{"formula": "amorphous multicomponent oxide with In, Ga and Zn cations in a mole ratio of 4:2:3", "case": "O atom (bonded to 2 In and 1 Zn at 2.06 to 2.14 Å), defect-free quenched configuration #2", "xc": "DFT-r2SCAN", "remark": "such values missed their lab check; a learned potential made the glass", "¹⁷O quadrupole coupling constant (C_Q) [MHz]": 4.69, "EFG asymmetry parameter η": 0.78}
{"formula": "InGaZnO4 with an amorphous structure", "case": "O atom (bonded to 2 Ga and 1 Zn at 1.85 to 1.95 Å) (the higher in coupling of 2 such), defect-free quenched configuration #8", "xc": "DFT-r2SCAN", "remark": "such values missed their lab check; a learned potential made the glass", "¹⁷O quadrupole coupling constant (C_Q) [MHz]": 4.85, "EFG asymmetry parameter η": 0.41}
{"formula": "amorphous multicomponent oxide with In, Ga and Zn cations in a mole ratio of 2:3:1", "case": "O atom (bonded to 3 Ga and 1 Zn at 1.91 to 2.11 Å), defect-free quenched configuration #1", "xc": "HSE06 on r2SCAN geometries", "remark": "such values missed their lab check; a learned potential made the glass", "¹⁷O quadrupole coupling constant (C_Q) [MHz]": 2.38}
{"formula": "amorphous multicomponent oxide with In, Ga and Zn cations in a mole ratio of 2:2:1", "case": "O atom (bonded to 2 In, 1 Ga and 1 Zn at 1.94 to 2.24 Å) (the 3rd highest in coupling of 3 such), defect-free quenched configuration #1", "xc": "r2SCAN with semicore states", "remark": "such values missed their lab check; a learned potential made the glass", "¹⁷O quadrupole coupling constant (C_Q) [MHz]": -1.09}
{"formula": "amorphous In-Ga oxide (In:Ga = 1:2)", "case": "O atom (bonded to 3 In and 1 Ga; 2.83 Å from the defect) at interstitial H (charge +1; as a hydroxyl; nearest metals Ga at 2.4 Å, In at 2.5 Å, Ga at 2.6 Å, In at 2.7 Å and Ga at 2.8 Å)", "xc": "DFT-r2SCAN", "remark": "such values missed their lab check; a learned potential made the glass", "¹⁷O quadrupole coupling constant (C_Q) [MHz]": 2.93, "EFG asymmetry parameter η": 0.25}
{"formula": "amorphous multicomponent oxide with In, Ga and Zn cations in a mole ratio of 2:1:2", "case": "O atom (bonded to 1 In, 1 Ga and 1 Zn at 1.84 to 2.19 Å), defect-free quenched configuration #1", "xc": "HSE06 on r2SCAN geometries", "remark": "such values missed their lab check; a learned potential made the glass", "¹⁷O quadrupole coupling constant (C_Q) [MHz]": -4.25}
{"formula": "amorphous In-Ga-Zn oxide (In:Ga:Zn = 1:1:2)", "case": "O atom (bonded to 2 Ga and 1 Zn at 1.82 to 1.92 Å), defect-free, quenched sample 2", "xc": "DFT-r2SCAN", "remark": "such values missed their lab check; a learned potential made the glass", "¹⁷O quadrupole coupling constant (C_Q) [MHz]": 5.38, "EFG asymmetry parameter η": 0.49}
{"formula": "amorphous In-Ga-Zn oxide (In:Ga:Zn = 5:1:3)", "case": "O atom (bonded to 1 In, 1 Ga and 2 Zn at 1.90 to 2.35 Å), defect-free, quenched sample 1", "xc": "LAK on r2SCAN geometries", "remark": "such values missed their lab check; a learned potential made the glass", "¹⁷O quadrupole coupling constant (C_Q) [MHz]": -1.89}
{"formula": "amorphous In-Zn-O with In:Zn = 1:1", "case": "O atom (bonded to 2 In and 2 Zn; 2.96 Å from the defect) at interstitial H (charge -1; as a hydroxyl; nearest metals Zn at 2.2 Å, Zn at 2.4 Å, In at 2.6 Å, In at 2.6 Å and In at 2.7 Å)", "xc": "DFT-r2SCAN", "remark": "such values missed their lab check; a learned potential made the glass; metals trap two of the electrons, and in HSE06 such forms are almost never as stable as charge +1; includes a lasting rearrangement of the glass", "¹⁷O quadrupole coupling constant (C_Q) [MHz]": 2.33, "EFG asymmetry parameter η": 0.55}
{"formula": "amorphous In-Zn-O with In:Zn = 1:3", "case": "O atom (bonded to 3 In and 1 Zn; 2.65 Å from the defect) at interstitial H (charge +1; as a hydroxyl; nearest metals Zn at 2.4 Å, Zn at 2.4 Å, Zn at 2.4 Å, In at 2.5 Å and In at 2.7 Å)", "xc": "DFT-r2SCAN", "remark": "such values missed their lab check; a learned potential made the glass; the sign means little, as η is near 1", "¹⁷O quadrupole coupling constant (C_Q) [MHz]": 3.41, "EFG asymmetry parameter η": 0.90}
{"formula": "amorphous multicomponent oxide with In, Ga and Zn cations in a mole ratio of 1:3:2", "case": "O atom (bonded to 1 In and 3 Zn; 3.73 Å from the defect) at an O vacancy holding two H (charge +2; as one H on metal and a hydroxyl; the missing O was bonded to 2 Ga and 1 Zn; nearest metals Ga at 1.7 Å, Zn at 1.9 Å, Ga at 2.5 Å, Ga at 3.1 Å and In at 3.5 Å)", "xc": "HSE06 on r2SCAN geometries", "remark": "such values missed their lab check; a learned potential made the glass", "¹⁷O quadrupole coupling constant (C_Q) [MHz]": 2.57}
{"formula": "amorphous Ga-Zn oxide (Ga:Zn = 5:1)", "case": "O atom (bonded to 2 Ga and 1 Zn; 3.17 Å from the defect) at an O vacancy holding two H (charge +2; as one H on metal and a hydroxyl; the missing O was bonded to 2 Ga and 2 Zn; nearest metals Ga at 1.8 Å, Zn at 2.2 Å, Ga at 2.3 Å, Zn at 2.5 Å and Ga at 3.2 Å)", "xc": "DFT-r2SCAN", "remark": "such values missed their lab check; a learned potential made the glass", "¹⁷O quadrupole coupling constant (C_Q) [MHz]": 5.83, "EFG asymmetry parameter η": 0.56}
{"formula": "In2O3 with an amorphous structure", "case": "O atom (bonded to 3 In at 2.06 to 2.21 Å), defect-free quenched configuration #4", "xc": "r2SCAN with semicore states", "remark": "such values missed their lab check; a learned potential made the glass", "¹⁷O quadrupole coupling constant (C_Q) [MHz]": 4.68}
{"formula": "amorphous multicomponent oxide with In, Ga and Zn cations in a mole ratio of 2:1:1", "case": "O atom (neighbours Zn at 1.95 Å (which has 4 O), In at 2.03 Å (6 O), In at 2.06 Å (5 O); 2.58 Å from the defect) at interstitial H (charge -1; as H on metal; nearest metals Ga at 1.6 Å, In at 2.1 Å, Ga at 2.9 Å, Ga at 3.3 Å and Ga at 3.7 Å)", "xc": "DFT-r2SCAN", "remark": "such values missed their lab check; a learned potential made the glass; usually not the lowest form at this charge; includes a lasting rearrangement of the glass", "¹⁷O quadrupole coupling constant (C_Q) [MHz]": 5.25, "EFG asymmetry parameter η": 0.47}
{"formula": "Ga2O3 with an amorphous structure", "case": "O atom (bonded to 3 Ga; 3.17 Å from the defect) at interstitial H (charge -1; as a hydroxyl; nearest metals Ga at 2.4 Å, Ga at 2.5 Å, Ga at 2.5 Å, Ga at 2.6 Å and Ga at 2.7 Å)", "xc": "DFT-r2SCAN", "remark": "such values missed their lab check; a learned potential made the glass; metals trap two of the electrons, and in HSE06 such forms are almost never as stable as charge +1; includes a lasting rearrangement of the glass", "¹⁷O quadrupole coupling constant (C_Q) [MHz]": 5.08, "EFG asymmetry parameter η": 0.44}
{"formula": "amorphous In-Ga-Zn oxide (In:Ga:Zn = 1:1:4)", "case": "O atom (bonded to 1 Ga and 3 Zn at 1.92 to 2.04 Å), defect-free, quenched sample 3", "xc": "r2SCAN with semicore states", "remark": "such values missed their lab check; a learned potential made the glass", "¹⁷O quadrupole coupling constant (C_Q) [MHz]": -2.72}
{"formula": "amorphous In-Ga-Zn oxide (In:Ga:Zn = 1:2:1)", "case": "O atom (bonded to 2 Ga; to 1 In and 2 Ga without the defect; 2.70 Å from the defect) at an O vacancy (charge 0; the missing O was bonded to 1 In and 2 Ga; nearest metals In at 1.6 Å, Ga at 1.7 Å, Ga at 2.1 Å, Ga at 3.5 Å and Ga at 3.7 Å)", "xc": "LAK on r2SCAN geometries", "remark": "such values missed their lab check; a learned potential made the glass; the sign means little, as η is near 1", "¹⁷O quadrupole coupling constant (C_Q) [MHz]": -4.47}
{"formula": "amorphous Ga-Zn-O with Ga:Zn = 2:1", "case": "O atom (bonded to 1 Ga and 2 Zn; 3.15 Å from the defect) at interstitial H (charge -1; as H on metal; nearest metals Zn at 1.6 Å, Zn at 1.7 Å, Zn at 2.4 Å, Zn at 2.8 Å and Ga at 3.5 Å)", "xc": "DFT-r2SCAN", "remark": "such values missed their lab check; a learned potential made the glass; usually not the lowest form at this charge; includes a lasting rearrangement of the glass", "¹⁷O quadrupole coupling constant (C_Q) [MHz]": 5.69, "EFG asymmetry parameter η": 0.12}
{"formula": "amorphous In-Zn-O with In:Zn = 5:1", "case": "O atom (bonded to 5 In; 3.96 Å from the defect) at interstitial H (charge +1; as a hydroxyl; nearest metals In at 2.6 Å, In at 2.7 Å, In at 2.7 Å, In at 2.8 Å and In at 3.0 Å)", "xc": "LAK on r2SCAN geometries", "remark": "such values missed their lab check; a learned potential made the glass", "¹⁷O quadrupole coupling constant (C_Q) [MHz]": -1.83}